Simulation summary

h-BN (space group P6_3/mmc, no. 194), nearest-neighbor O_N–Si_B pair, at the measured lattice, charge -2, C1 symmetry, atom: the defect's O, with 2 B as neighbours
functional: DFT (r2SCAN)
single-atom spring constant k_max along the stiffest direction with all other atoms clamped: 45.4 eV/Å²
middle eigenvalue of the on-site force-constant matrix with all other atoms held fixed: 11.1 eV/Å²
smallest eigenvalue of the on-site force-constant matrix with all other atoms held fixed: 7.00 eV/Å²

Mg on Ga's site with added H near the interface of amorphous Al2O3 on β-Ga2O3(-201), depth 2.2 Å in β-Ga2O3 (from interface 1)
functional: hybrid DFT (HSE06)
remark: one site in one model; its depth differs with its charge; not checked against measurements
passivation reaction energy (negative if exothermic) exchanging atoms with H2 molecules (Fermi level at mid-gap of β-Ga2O3): -1.60 eV

gas-phase conversion of GaH2(CH3) to GaH3 via protonolysis by H2 with release of CH4
functional: PBE0-D3(BJ)//ωB97X-D3(BJ)
heat of reaction ΔH at 298 K: -25.3 kJ mol⁻¹

zinc-blende Si0.5Ge0.5 (space group F-43m, no. 216), nearest-neighbor Sb_Si–V_Si pair, ordered alloy, total magnetic moment 1 μB for q = 0 and 2 μB for q = -1
functional: hybrid DFT (HSE06)
remark: the same atoms are lower as another defect; the spin is unsure; such values missed their lab check
lattice relaxation energy in charge state 0, starting from the relaxed structure of charge state -1: 0.11 eV
SHR in charge state 0, from the geometry of charge state -1: 8.7
effective vibrational energy ħΩ of the charge 0 state along the 0/-1 configuration coordinate: 12 meV
lattice relaxation energy in charge state -1, starting from the relaxed structure of charge state 0: 0.12 eV
SHR in charge state -1, from the geometry of charge state 0: 9.4
effective vibrational energy ħΩ of the charge -1 state along the 0/-1 configuration coordinate: 12 meV

a-Hf2Si2O5N2, reaction Hf-O + NH3 → Hf-NH2 + H-O of one molecule with one Hf-O bond, for one 2.24 Å bond chosen for a low-energy transition state, attacked Hf bonded to 6 O, leaving O bonded to 1 Si and 2 Hf at 98° and 142° to that bond
functional: r2SCAN+rVV10
remark: barely checked against measurements; a learned potential made the glass; other bonds change too; probably about 0.2 eV too low, to judge by coupled cluster on molecules; the search is unsure in glasses with a metal; includes the molecule's move from another atom, where it may react more easily
transition-state energy above the molecule's lowest state beside the bond: 0.31 eV

elementary step *Mo(CH3C(O)CHC(CH2)O)(acac) → *Mo(acac) + *CH3C(O)CHC(CH2)O over Mo(111), acac: acetylacetonate
functional: RPBE//rev-vdW-DF2
remark: close to its periodic image, so may depend on the cell's size; the barrier may be far too high, as the path may not begin at the reactant's lowest pose
ETS − EIS, with the adsorbed reactant as initial state: 0.57 eV

stepped Al(100) surface with a single Cr adatom at a close-packed step
functional: transition-state theory on RPBE with r2SCAN+rVV10's prefactor
remark: the same calculation in r2SCAN+rVV10 missed its lab check on barriers
hopping rate per path for step descent at 25 °C: 0.019 s⁻¹
hopping rate per path for step descent at 100 °C: 15 s⁻¹
hopping rate per path for step descent at 250 °C: 31000 s⁻¹
hopping rate per path for step descent at 400 °C: 2.1e+06 s⁻¹

Ru_3 supported on the 0.5 ML (2×1) phase of O chemisorbed in the threefold hollows of W(110), putative ground state, reactive adsorption included
functional: RPBE
remark: the same calculation in r2SCAN+rVV10 missed its lab check; may include a change of the surface itself; it reacts with the surface, and a lower structure may well be missing
cluster binding energy per atom vs. separated adatoms on the surface (positive = bound): 0.13 eV

V_O near the Al2O3/Ge(001) interface, d = 0.4 Å from interface 1 (upper Ge(001)/a-Al2O3 interface) into amorphous Al2O3
functional: DFT (r2SCAN)
remark: one site in one model; shallow levels aren't counted
charge state stable for all Fermi levels in the Ge band gap: 0.00 e

monoclinic ZrO2 (space group P21/c), Au on Zr's site, charge -2, spin 1/2, about C1 symmetry, nucleus: O with 4 Zr at 2.11 to 2.28 Å, 4.49 Å from the atom with the most spin
functional: r2SCAN on HSE06 geometries
¹⁷O quadrupolar coupling constant CQ: -0.73 MHz
Voronoi spin population of the atom: 0.011 electrons

GaN(10-10), with one F on each top Ga and one H on each top N, recoil ejection of GaF from the surface, kick along the outward normal to the group GaF as a whole, which has 3 Ga-N bonds to the surface and whose Ga lies 1.60 Å below the highest atom, 0.99 nm² cell at 0 K, one trajectory after a recoil of 11.17 eV
functional: r2SCAN molecular dynamics
attractive force drawing GaF back to the surface after 11.8 fs: 4.46 eV/Å
attractive force drawing GaF back to the surface after 22.3 fs: 5.28 eV/Å
attractive force drawing GaF back to the surface after 35.8 fs: 5.10 eV/Å
attractive force drawing GaF back to the surface after 53.8 fs: 3.58 eV/Å
attractive force drawing GaF back to the surface after 77.8 fs: 2.28 eV/Å
attractive force drawing GaF back to the surface after 115.3 fs: 0.08 eV/Å

ordered Mg0.25Zn0.75Se (space group P-43m, no. 215), Pd_Zn defect, ordered alloy
functional: r2SCAN with HSE06 band edges
0–0 transition energy for hole capture starting from charge state -1: 1.53 eV
lattice reorganization energy λ (h⁺ capture, initial q = -1): 0.23 eV
mean phonon energy Eph for capture of a hole by the -1 charge state: 26 meV
HR factor S, lower limit (h⁺ capture, charge state -1): 8.9
classical activation energy for non-radiative capture of a hole by the defect with charge -1: 1.87 eV
emission FWHM at room temperature for hole capture in charge state -1: 0.27 eV

amorphous Ga-Zn oxide (Ga:Zn = 5:1), O atom (bonded to 2 Ga and 1 Zn; 2.95 Å from the defect) at an O vacancy (charge +2; the missing O was bonded to 3 Ga; nearest metals Ga at 1.9 Å, Ga at 2.8 Å, Ga at 2.9 Å, Ga at 3.1 Å and Ga at 3.6 Å)
functional: DFT (r2SCAN)
remark: such values missed their lab check; a learned potential made the glass; includes a lasting rearrangement of the glass
¹⁷O quadrupole coupling constant (C_Q): 4.36 MHz
EFG asymmetry parameter η: 0.61

amorphous SiO2 with 1.4 free OH per nm², etch step (*O)Si(OH)3 + H2O(g) → *OH + Si(OH)4(g) (H2O breaking the last Si-O back bond; once the site has reacted with 2 H2O), at the Si that starts bonded to O at 1.61, O at 1.63, O at 1.63 and O at 1.63 Å, whose 1.63 Å bond breaks, 1.45 nm² cell
functional: HSE06-D3(BJ)//r2SCAN+rVV10
remark: r2SCAN+rVV10 missed its lab check on barriers; one patch of a glass that a learned potential made; one site of one small amorphous model; the reference surface relaxed to a lower form; the surface is metastable, as it has a lower form
activation energy Ea with respect to the adsorbed reactant state: 1.61 eV
ΔE‡ measured from the separated reactants: 0.94 eV
reverse barrier height measured from the adsorbed product state: 1.13 eV
max(E_later − E_earlier) over all pairs of states on the reaction pathway, desorption included: 1.62 eV

gas-phase dissociative electron attachment e⁻ + SeMe(tBu) → Se(tBu)⁻ + CH3
functional: PBE0-D3(BJ)//ωB97X-D3(BJ)
remark: not checked against measurements
thermochemical threshold at 0 K: 0.82 eV

4H-SiC, Cl_C defect, 4H phase, 1×10²⁰ cm⁻³ defects on C h sites, charge state -1, without free-carrier scattering, orientationally averaged
functional: r2SCAN + T-matrix and Boltzmann transport
remark: this method missed its lab check on dopants that give free carriers
κ_lat at room temperature with the defects modeled as pure mass disorder: 322 W/mK

La:HfO2 in the antipolar Pbca phase, 6.25 cation% La, with compensating V_O on 1.56% of O sites, film constrained in plane to the (001) net of the polar phase, biaxially strained by 0%, own lowest-energy orientation, alloy modeled by one Hf30La2O63 SQS
functional: DFT (r2SCAN)
remark: not checked against measurements
energy above the polar Pca2_1 film: -6.2 meV per formula unit

gaseous SnCl3(dmae), name: trichloro(2-dimethylaminoethoxo)tin
functional: G0W0@ωB97X-D3(BJ)//ωB97X-D3(BJ)
negative of the energy of occupied level 1 relative to vacuum, counted from the highest, degenerate levels grouped: 10.6 eV

Al(CH3CH(CH2)CH3)3 adsorbed on Al-terminated RuAl(100) precovered with 1.9 (EtCp) per nm², surface cell area 1.61 nm²
functional: r2SCAN+rVV10//rev-vdW-DF2
remark: the same calculation in rev-vdW-DF2 missed its lab check on clean surfaces; the layer rearranges into a lower form than its reference
adsorbate binding energy (negative = attractive): -1.02 eV

gaseous CrO2Br, name: bromodioxochromium
functional: binary-encounter-Bethe (BEB) theory on G0W0 levels//ωB97X-D3(BJ)
remark: not checked against measurements
electron-impact ionization rate constant (Maxwellian EEDF, Te = 2 eV): 1.5e-16 m³/s
electron-impact ionization rate constant (Maxwellian EEDF, Te = 3 eV): 1.6e-15 m³/s
electron-impact ionization rate constant (Maxwellian EEDF, Te = 5 eV): 1.2e-14 m³/s
electron-impact ionization rate constant (Maxwellian EEDF, Te = 10 eV): 6.4e-14 m³/s

model 3 of an N-containing O vacancy near the interface of SiO2 on Si(001), d_int = 1.8 Å (in a-SiO2, from interface #1)
functional: hybrid DFT (HSE06)
remark: one site in one model; includes a wider rearrangement of the stack; the defect moves or rebonds away from this site; its depth differs with its charge; not checked against measurements
energy released on binding a free N atom, with the defect in charge state 0 both before and after: 6.53 eV
E_bind (isolated N atom reference, EF = EV + Eg/2 of Si, > 0 if bound): 6.53 eV

H-terminated Si(100)-(2×1) (one H per dimer atom), etch step (*Si)2(*SiH)Si• + SF4(g) → (*Si)2(*SiH)SiF + SF3(g) (the dangling bond taking F from SF4), 1.18 nm² surface cell
functional: transition-state theory on HSE06-D3(BJ)//r2SCAN+rVV10 with a ωB97M-V cluster correction
remark: r2SCAN+rVV10 missed its lab check on barriers; semilocal DFT tends to lower or remove radicals' barriers
decadic logarithm of the barrier-crossing frequency per vacant site in s⁻¹ from the gas at 1 Torr and 25 °C: -1.1
decadic logarithm of the barrier-crossing frequency per vacant site in s⁻¹ from the gas at 1 Torr and 250 °C: 0.1
decadic logarithm of the barrier-crossing frequency per vacant site in s⁻¹ from the gas at 1 Torr and 600 °C: 1.0
log10 of the elementary-step rate constant in s⁻¹ from the adsorbed state at T = 25 °C: 5.4
log10 of the elementary-step rate constant in s⁻¹ from the adsorbed state at T = 250 °C: 8.7
log10 of the elementary-step rate constant in s⁻¹ from the adsorbed state at T = 600 °C: 10.5

ordered Ga0.875Al0.125As (space group F-43m, no. 216), Li_Al defect, ordered alloy
functional: DD-RSH-CAM
remark: a further charge may be stable
highest stable defect charge state: 0.00 e
minimum stable charge q_min: -2 e

MFM capacitor at 0 V (ferroelectric: Pca21 Hf0.5Zr0.5O2 (111), both electrodes: Rh (111)), 6 cation planes thick, ordered alloy, fcc Rh strained to fit the film, abrupt single-domain model, polarization counted from cubic fluorite, with 1/2 O removed and 1/2 N added for each outermost cation at its top interface, at the top electrode
functional: RPBE on r2SCAN+rVV10 geometries
remark: the same calculation in r2SCAN+rVV10 missed its lab check; includes any change in the interface's bonding
switching-induced shift of the electron injection barrier (P away from minus toward the electrode): 0.11 eV

the aqueous cleavage of the Si-P bond of SiF3-PH2 (a cluster model of phosphorus-doped silicon) by HF2⁻, 3 further explicit waters, etchant at 1 mol/L, associative path
functional: DLPNO-CCSD(T)/CBS//B3LYP-D4 plus ωB97M-V/SMD solvation
remark: this method missed its lab check; no saddle was found, so a constrained structure stands in for it; in ωB97M-V/SMD it lies below a neighboring minimum, so is no barrier from that side
G(TS1) − G(separated reactants) for Si–F formation at 25 °C: 31.7 kJ mol⁻¹

hydroxyl-covered wurtzite-type ZnO(0001) bearing 5.6 bridge-bonded OH groups per square nanometer, In atom (in C4H10In; bonded to 2 C, and to 2 O of the surface) of the adsorbed product of the step O-H* + InEt3 → O-InEt2* + C2H6, adsorbed at an areal density of 0.92/nm²
functional: r2SCAN on r2SCAN+rVV10 geometries
remark: the slab has an unscreened polarization field; the product may have lower forms
Bader charge on In in the ground state: 1.41 e
Bader atomic charge q(In) in the core-hole final state, hole charge counted: 1.78 e
screening electrons gained by the adsorbate with the core hole (Bader count, which overstates charge transfer): 0.26

substitutional Ti on the Si sublattice at the (211) twin boundary in C11b WSi2, replacing Si at the most compressed boundary site, coverage of one solute atom per 0.85 nm²
functional: DFT (r2SCAN)
remark: not checked against measurements
impurity segregation energy with respect to a substitutional lattice site in bulk WSi2 (negative if bound): -0.29 eV

cubic In2O3, C_O defect, overall spin moment 0 μB when the defect charge is +6, 1 μB when it is +5
functional: DFT (r2SCAN)
remark: it has rearranged away from the named sites; one charge is never the lowest (negative U); an unsure charge correction; the host also self-traps holes; from an extrapolated curve; such barriers missed their lab check, and real ones can be far lower
Marcus activation energy for hole capture by the defect in charge state +5: 0.03 eV

a-ZnSnO3, reaction Zn-O + HCl → Zn-Cl + H-O of one molecule with one Zn-O bond, at one Zn–O bond of 2.01 Å, chosen for a low-energy transition state, attacked Zn 4-coordinate in O, leaving O bonded to 2 Sn and 1 Zn at 98° and 132° to the bond, post-reaction structure
functional: r2SCAN+rVV10
remark: a learned potential made the glass; other bonds change too; the molecule falls apart with no barrier
q_Bader(attacked Zn): 1.32 e
QTAIM charge of the leaving O atom: -1.30 e
q_Bader(Cl of the molecule): -0.66 e
q_Bader(transferred H): 0.61 e

alpha-Al2O3, nearest-neighbor La_Al–Y_Al pair, charge +2, spin 1, about C1 symmetry, nucleus: O with 4 Al at 1.86 to 1.99 Å, 2.55 Å from the atom with the most spin
functional: r2SCAN on HSE06 geometries
¹⁷O quadrupolar coupling constant CQ: 1.77 MHz
Voronoi spin population of the atom: 0.046 electrons

Ga substituting for As near the interface of Al2O3 with the cation-terminated In0.5Ga0.5As(001) surface, interface 1 (Al2O3 on the upper cation-terminated (001) face of In0.5Ga0.5As), 8.0 Å into In0.5Ga0.5As, bonded to 2 Ga + 2 In
functional: hybrid DFT (HSE06)
remark: one site in one model; one charge is only metastable; this method missed its lab check
(+1/0) charge transition level above the a-Al2O3 VBM: 2.32 eV
conduction band minimum of amorphous Al2O3 minus the (+1/0) charge transition level: 3.11 eV
thermodynamic charge transition level ε(-1/-2) referenced to the In0.5Ga0.5As valence band maximum: 0.78 eV
trap depth below the In0.5Ga0.5As conduction band edge, -1/-2 transition: -0.27 eV
(-1/-2) charge transition level above the a-Al2O3 VBM: 3.19 eV
conduction band minimum of amorphous Al2O3 minus the (-1/-2) charge transition level: 2.24 eV

clean AlN(10-10) surface, ordered monolayer of the phosphonic acid C12H24F3O3P (R-PO(OH)2 → RPO3H* + H*, R = 12,12,12-trifluorododecyl, H* on a surface anion)
functional: optB88-vdW on rev-vdW-DF2 geometries
remark: not checked against measurements; a small difference, which magnifies errors; at one density or more, protons moved, so the layer isn't quite the equation's product; at one density or more, the molecules pull a cation off the surface, and may etch it
incremental reaction energy per added molecule (3.24 → 4.32 nm⁻², negative if exothermic): -4.5 eV